Simulation summary

Formula, Symmetry, Case, Functional, Remark, Mean atomic volume [A^3/atom]
In3MgCa3Sr, "R3m, no. 160", "R3m-ordered, unlike-pair fraction 25%", DFT-PBEsol, -, 28.9
NiAu5P, "P4/mmm, no. 123", -, DFT-HSE06, -, 16.9
C8H4P2, "P21/c, no. 14", -, r²SCAN+D3(BJ), doubtful: it relaxed to a cell whose proportions differ from the given one's by over 8%, 14.1
Nb3B2, "P4/mbm, no. 127", -, PET-MAD-S 1.6 (machine-learned potential), -, 12.7